Relaxed structures from a DFT study of a free-standing (001) film of 6 cation layers cut from polar orthorhombic (Pca21) HfO2; polar axis c, at -3% biaxial strain, bare, faces named by its polarization as cut

They can include metastable forms, forms that only their symmetry keeps from distorting, and reference structures, such as a clean host or a free molecule. Many lattices were held, and may come from another functional. Learned potentials proposed many of the starting structures, and made any amorphous part.

A film (12 Hf and 24 O atoms), relaxed in r2SCAN+rVV10:
36
Lattice="4.8643 0 0 0 5.068 0 0 0 28.8" pbc="T T F"
O 4.289 1.719 7.021
O 0.574 4.252 7.021
Hf 0.93 0.878 7.999
Hf 3.933 3.412 7.999
O 2.356 2.151 8.932
O 2.506 4.685 8.933
O 4.833 2.329 9.456
O 0.029 4.863 9.456
Hf 3.442 0.974 10.369
Hf 1.42 3.508 10.369
O 2.584 2.421 11.558
O 2.279 4.955 11.558
O 4.684 1.143 12.018
O 0.178 3.676 12.018
Hf 1.036 0.084 13.197
Hf 3.826 2.618 13.197
O 2.427 1.293 14.195
O 2.435 3.827 14.195
O 0.004 1.424 14.594
O 4.859 3.958 14.594
Hf 3.469 0.1 15.592
Hf 1.393 2.634 15.592
O 2.625 1.589 16.766
O 2.237 4.123 16.766
O 4.723 0.29 17.229
O 0.139 2.824 17.229
Hf 3.857 1.694 18.426
Hf 1.004 4.229 18.426
O 2.4 0.462 19.331
O 2.462 2.996 19.33
O 4.791 0.391 19.874
O 0.07 2.926 19.873
Hf 1.505 1.606 20.785
Hf 3.357 4.139 20.785
O 2.989 2.464 21.779
O 1.873 4.999 21.779

A film (12 Hf and 24 O atoms), relaxed in r2SCAN+rVV10:
36
Lattice="4.8643 0 0 0 5.068 0 0 0 29.6" pbc="T T F"
O 2.55 2.222 7.019
O 0.132 4.57 7.18
Hf 1.322 0.949 7.904
Hf 3.738 3.374 8.168
O 2.532 4.822 8.823
O 4.827 1.84 9.08
O 2.41 2.209 9.675
O 4.709 4.263 9.95
Hf 3.489 0.716 10.551
Hf 1.045 3.023 10.949
O 2.281 4.528 11.509
O 0.01 1.459 11.877
O 2.439 1.883 12.321
O 0.152 3.888 12.693
Hf 1.398 0.343 13.246
Hf 3.828 2.608 13.66
O 2.588 4.128 14.201
O 0.001 1.055 14.6
O 2.431 1.483 15.001
O 4.708 3.478 15.399
Hf 3.468 4.998 15.941
Hf 1.034 2.194 16.355
O 2.28 3.717 16.907
O 4.858 0.654 17.279
O 2.422 1.078 17.723
O 0.151 3.077 18.091
Hf 1.387 4.583 18.651
Hf 3.808 1.821 19.049
O 2.587 3.341 19.65
O 0.021 0.328 19.925
O 2.469 0.697 20.52
O 4.764 2.783 20.777
Hf 3.558 4.231 21.432
Hf 1.11 1.588 21.696
O 2.3 3.035 22.421
O 4.746 0.315 22.581

A film (12 Hf and 24 O atoms), relaxed in r2SCAN+rVV10:
36
Lattice="4.8643 0 0 0 5.068 0 0 0 29.6" pbc="T T F"
O 3.339 3.6 6.986
O 0.667 1.018 7.262
Hf 2.166 4.888 7.918
Hf 4.425 2.396 8.171
O 0.986 3.633 8.781
O 2.908 1.306 9.106
O 3.336 3.882 9.621
O 0.344 1.56 10.068
Hf 1.917 2.735 10.561
Hf 4.063 0.203 10.948
O 0.739 4.073 11.431
O 2.542 1.277 11.908
O 3.049 3.754 12.276
O 4.843 0.962 12.808
Hf 1.564 4.853 13.252
Hf 3.672 2.325 13.655
O 0.389 3.496 14.098
O 2.169 1.234 14.634
O 2.688 3.831 14.966
O 4.468 1.57 15.502
Hf 1.185 2.741 15.945
Hf 3.293 0.213 16.348
O 0.014 4.103 16.792
O 1.807 1.311 17.324
O 2.315 3.788 17.692
O 4.118 0.992 18.169
Hf 0.793 4.863 18.652
Hf 2.939 2.331 19.039
O 4.513 3.506 19.532
O 1.521 1.183 19.979
O 1.949 3.759 20.494
O 3.871 1.433 20.819
Hf 0.432 2.669 21.43
Hf 2.691 0.177 21.682
O 4.189 4.048 22.338
O 1.518 1.465 22.614
